* Zr3In (P63/mmc), on the lattice of Ti3In: rSCAN density of states N(E) averaged over approximately EF ± 0.2 eV 0.738 states/eV per atom
* ZrPS (P4/nmm): DFT-r2SCAN density of states N(E) averaged over approximately EF ± 0.2 eV 0.299 states/eV per atom, direction-averaged Drude plasma frequency 5.009 eV, in-plane Drude plasma frequency 6.003 eV, Drude plasma frequency for light polarized along c 1.789 eV, ρ × λ (directional average) 15.51 10⁻¹⁶ Ω m², resistivity–mean free path product in the basal plane 11.07 10⁻¹⁶ Ω m²
* Au-Cu-Pd-Sn compound Au2CuPd2Sn (#160): DFT-PBEsol density of states N(E) averaged over approximately EF ± 0.2 eV 0.381 states/eV per atom
* La-Zn compound LaZn3 (#59): DFT-r2SCAN density of states N(E) averaged over approximately EF ± 0.2 eV 0.664 states/eV per atom
* SnGe5 (tin germanide) (#156): DFT-HSE06 density of states N(E) averaged over approximately EF ± 0.2 eV 0.016 states/eV per atom
* Pt-Cu-Al compound Pt2CuAl (#47): r²SCAN+rVV10 density of states N(E) averaged over approximately EF ± 0.2 eV 0.224 states/eV per atom, mean carrier speed at the Fermi energy 8.888 10⁵ m/s
* BaMnN3 (barium manganese nitride) (#63): DFT-PBEsol (remark: doubtful: the average over energy may be far from the value at the Fermi level itself, and can even change the other way) density of states N(E) averaged over approximately EF ± 0.2 eV 0.454 states/eV per atom
* Hf-Ir compound HfIr (#123): DFT-r2SCAN density of states N(E) averaged over approximately EF ± 0.2 eV 0.688 states/eV per atom, mean carrier speed at the Fermi energy 5.266 10⁵ m/s
* BaIr2Ni (R3m): DFT-r2SCAN density of states N(E) averaged over approximately EF ± 0.2 eV 0.930 states/eV per atom, mean carrier speed at the Fermi energy 1.107 10⁵ m/s
* Ru4Al3Ge (ruthenium aluminum germanide) (#123), constrained to the Fe4Al3Ge lattice: DFT-HSE06 (remark: doubtful: a control may not isolate what it is meant to, or may not be quite as described) density of states N(E) averaged over approximately EF ± 0.2 eV 0.345 states/eV per atom
* IrPtGe4 (iridium platinum germanide) (#123): SCAN density of states N(E) averaged over approximately EF ± 0.2 eV 0.219 states/eV per atom
* Lu-Ir-Ni compound Lu2IrNi3 (#166): vdW-DF-cx density of states N(E) averaged over approximately EF ± 0.2 eV 0.925 states/eV per atom
* L12 TaRh3, -2.4% [110] uniaxial strain: r²SCAN+SOC density of states N(E) averaged over approximately EF ± 0.2 eV 0.482 states/eV per atom, mean carrier speed at the Fermi energy 5.607 10⁵ m/s, E_strained − E_unstrained 12.51 meV/atom, uniaxial stress (+ tensile, − compressive) -11.90 GPa
* YC6 (yttrium carbide) (#166), constrained to the CaC6 lattice: DFT (LDA) density of states N(E) averaged over approximately EF ± 0.2 eV 0.222 states/eV per atom
* Ga3AsSb2 (P3m1), at 8 GPa: DFT-r2SCAN density of states N(E) averaged over approximately EF ± 0.2 eV 0.013 states/eV per atom
* Ag-In compound Ag4In (#12): TM density of states N(E) averaged over approximately EF ± 0.2 eV 0.287 states/eV per atom
* Ba-Au-Cu-Zn compound BaAuCuZn (#160): DFT-PBEsol density of states N(E) averaged over approximately EF ± 0.2 eV 0.528 states/eV per atom, mean carrier speed at the Fermi energy 5.673 10⁵ m/s, Hill shear modulus 21.02 GPa, VRH Young's modulus 55.74 GPa, second-order elastic constant C11 105.3 GPa, second-order elastic constant C12 48.35 GPa
* beta-Sn: DFT-r2SCAN density of states N(E) averaged over approximately EF ± 0.2 eV 0.438 states/eV per atom, mean carrier speed at the Fermi energy 13.31 10⁵ m/s, direction-averaged Drude plasma frequency 8.966 eV, in-plane Drude plasma frequency 9.237 eV, Drude plasma frequency for light polarized along c 8.397 eV, ρ × λ (directional average) 8.918 10⁻¹⁶ Ω m²
* CaPtGeSi2 (#107): DFT-r2SCAN density of states N(E) averaged over approximately EF ± 0.2 eV 0.263 states/eV per atom, direction-averaged Drude plasma frequency 4.484 eV, in-plane Drude plasma frequency 4.708 eV, Drude plasma frequency for light polarized along c 3.998 eV, ρ × λ (directional average) 18.95 10⁻¹⁶ Ω m², resistivity–mean free path product in the basal plane 18.05 10⁻¹⁶ Ω m²
* WPt2 (Immm), at 4 GPa: rev-vdW-DF2 density of states N(E) averaged over approximately EF ± 0.2 eV 0.553 states/eV per atom, mean carrier speed at the Fermi energy 5.692 10⁵ m/s
* ZrTiTe4 (zirconium titanium telluride) (#10): BEEF-vdW (remark: doubtful) density of states N(E) averaged over approximately EF ± 0.2 eV 0.369 states/eV per atom
* Cu2SnS3 (copper tin sulfide) (#44), 3 GPa: DFT-r2SCAN density of states N(E) averaged over approximately EF ± 0.2 eV 0.032 states/eV per atom
* Mg-Hf-Zn compound Mg2HfZn3 (#123): optB86b-vdW density of states N(E) averaged over approximately EF ± 0.2 eV 0.375 states/eV per atom
* WC-type RuB, biaxially strained by +2.4% in the (11-20) plane: rev-vdW-DF2 density of states N(E) averaged over approximately EF ± 0.2 eV 0.291 states/eV per atom, mean carrier speed at the Fermi energy 6.301 10⁵ m/s, E_strained − E_unstrained 23.96 meV/atom, average in-plane stress (σxx + σyy)/2 (tensile > 0) 15.18 GPa
* Au-Pd-In compound AuPdIn2 (#6): HSEsol density of states N(E) averaged over approximately EF ± 0.2 eV 0.294 states/eV per atom
* PdNi2Ge4 (palladium nickel germanide) (#166), (0001)-plane biaxial strain: +4.5%, cell clamped out of plane: DFT-PBEsol density of states N(E) averaged over approximately EF ± 0.2 eV 0.386 states/eV per atom, E_strained − E_unstrained 52.95 meV/atom, average in-plane stress (σxx + σyy)/2 (tensile > 0) 11.12 GPa
* Ni-Hg compound Ni7Hg (#225): PBEsol+SOC density of states N(E) averaged over approximately EF ± 0.2 eV 1.474 states/eV per atom, maximum site-projected spin moment 0.559 μB, highest atom-resolved orbital moment mL in absolute value 0.054 μB
* Ti2MoNbC4 (titanium molybdenum niobium carbide) (#99): DFT-PBEsol density of states N(E) averaged over approximately EF ± 0.2 eV 0.361 states/eV per atom, Hill shear modulus 204.7 GPa, VRH Young's modulus 501.2 GPa, second-order elastic constant C11 566.0 GPa, second-order elastic constant C12 222.6 GPa, second-order elastic constant C13 121.8 GPa
* Zr-Ag compound ZrAg5 (#123): LDA (VWN) density of states N(E) averaged over approximately EF ± 0.2 eV 0.479 states/eV per atom
* HfTaGaC (hafnium tantalum gallium carbide) (#164), (11-20)-plane biaxial strain: +1%, cell clamped out of plane: DFT-PBEsol density of states N(E) averaged over approximately EF ± 0.2 eV 0.280 states/eV per atom, E_strained − E_unstrained 3.831 meV/atom, average in-plane stress (σxx + σyy)/2 (tensile > 0) 4.059 GPa
* WInO4 (tungsten indium oxide) (#65), (001)-plane biaxial strain: +3%, cell clamped out of plane: DFT (LDA) density of states N(E) averaged over approximately EF ± 0.2 eV 0.228 states/eV per atom, E_strained − E_unstrained 28.20 meV/atom, average in-plane stress (σxx + σyy)/2 (tensile > 0) 12.23 GPa
* Ti-In compound Ti3In (#139): v2-sregTM density of states N(E) averaged over approximately EF ± 0.2 eV 0.893 states/eV per atom, mean carrier speed at the Fermi energy 2.461 10⁵ m/s